Calculated properties

- low-density amorphous InGaZnO4 (5.24 g/cm³), O atom (neighbours Ga at 1.89 Å (which has 4 O), In at 2.12 Å (3 O), In at 2.15 Å (5 O); 3.39 Å from the defect) at an O vacancy (charge 0; the missing O was bonded to 2 In and 2 Zn; nearest metals In at 1.5 Å, Zn at 2.3 Å, In at 2.3 Å, Zn at 3.3 Å and Ga at 3.4 Å): r²SCAN (remark: not checked against measurements; a learned potential made the glass; with the core hole its sign may differ) initial-state O 1s binding-energy shift (relative to its element's mean in the defect-free film) 0.11 eV, initial-state O 1s binding-energy shift (relative to the same atom without the defect) -0.39 eV